DFT results

With B3LYP-D4/C-PCM, we obtain for the second transition state in the aqueous cleavage of the Si-N bond of Si(NHSiH3)2F-NHSiH3 (a cluster model of silicon nitride) by OH⁻ (3 further explicit waters, etchant at 1 mol/L, associative path; at this point: H transfer) a length of the Si–N bond to the leaving group of 1.919 Å and a magnitude of the imaginary wavenumber of 963 cm^-1.

Calculations on O on N's site in a stack of amorphous HfO2 and amorphous SiO2 between TiN(001) electrodes with 1.7 more O per nm² (in the electrode's outer plane at interface 1 (with the amorphous HfO2), at a site bonded to 5 Ti, 8.6×10¹³ per cm²) with LAK (remark: one site in one model; not checked against measurements) yield a defect formation energy for electrons exchanged with the electrode Fermi level, with respect to O2 and N2 molecules of -2.35 eV.